According to MACE-MPA-0 (machine-learned potential), CsLiTa2O6 (space group R3m, No. 160) has an E_form of -2.64 eV/atom.
According to MACE-MPA-0 (machine-learned potential), CaSnZr2O6 (space group P4/mmm, No. 123) has an E_form of -2.82 eV/atom.
When unstrained Pd5GaAs (tetragonal, P4/mmm) is measured, a = 3.949, c = 6.876 Å. According to PBEsol, Pd5GaAs (space group P4/mmm, No. 123) (uniaxial strain ∥ [110]: +0.5%) has a unit cell dimension a of 3.941 Å, a lattice parameter c of 6.822 Å, a mass density of 10.61 g/cm³, a mean nearest-neighbour distance of 2.555 Å, a minimum first-shell distance around Ga of 2.738 Å and a longest center-to-vertex distance in the Ga coordination polyhedron of 2.795 Å.
At the rev-vdW-DF2 level, SnPbSTe (space group R3m, No. 160) (under an applied pressure of 3 GPa) shows a unit cell dimension a of 4.279 Å, a lattice parameter c of 20.82 Å, a mass density of 7.329 g/cm³, a mean nearest-neighbour distance of 2.952 Å, a longest center-to-vertex distance in the Pb coordination polyhedron of 3.164 Å and a ΔV/V of -5.440 %.